Calculated properties

monoclinic VTa$_{4}$Ca$_{4}$CsO$_{16}$ (P2$_{1}$/c) by DFT (r2SCAN) => volume 13.3 Å³ per atom
monoclinic Ag$_{5}$Pb$_{3}$Zn$_{8}$InAs$_{12}$O$_{48}$ (C2), (11$\bar{1}$) face by DFT (r2SCAN) (remark: may be polar) => surface energy 0.54 J/m²
triclinic WLuO$_{4}$Cl (P$\bar{1}$) by DD-r²SCANH with spin-orbit coupling => excess of the least direct gap over the band gap by DD-r2SCANH 0.27 eV
monoclinic barium hexathiohypodiphosphate (P2$_{1}$/c) by r²SCAN+rVV10 => formation energy -1.40 eV per atom
monoclinic Al$_{4}$Ga$_{2}$AuCu$_{5}$O$_{12}$ (P2/m) by HSEsol => magnetic moment 0.00 μB per atom
trigonal MoPtMgO$_{6}$ (P312) by DFT (r2SCAN) => electronic permittivity by r2SCAN 6.43
LiAgTe (F-43m) by HSEsol => computed band gap 1.56 eV
cubic AlHfMn$_{2}$ (Fm$\bar{3}$m), elements: metals by DFT (r2SCAN) => energy of the cheapest swap of two unlike atoms 0.28 eV